When AlB2-type plutonium diboride (under uniaxial strain of +1% in the [0001] direction) is calculated with DFT-LDA (remark: not the ground state), the net moment is 1.13 μB/atom.
When Ni₃Sb (Pm-3m, No. 221) is calculated with revTPSS, the density of states within about 0.2 eV of the Fermi level is 0.868 states/eV per atom and the mean Fermi velocity is 2.798 10⁵ m/s.
We ran DFT (PBEsol) on ZrZnSnAl (Pmmm) and found that its density of states within about 0.2 eV of the Fermi level is 0.456 states/eV per atom, its mean Fermi velocity is 5.957 10⁵ m/s, its shear modulus (Hill average) is 46.64 GPa, its Young's modulus (Hill average) is 121.0 GPa, its Poisson's ratio (Hill average) is 0.296 and its longitudinal speed of sound in a polycrystal is 4.847 km/s.
We ran vdW-DF-cx on Pb₂MgCdSn₂Se₆ (C2, No. 5) (-1.5% (010) biaxial strain) (remark: doubtful: the gap is so narrow that the bands may be crossed or inverted) and found that its calculated smallest direct gap is 0.233 eV.